Computed values

We ran HSE06@PBE on AlAs₂In₂P (No. 44) (strained +3% in shear between [010] and [001]) and found that its calculated smallest direct gap is 1.235 eV.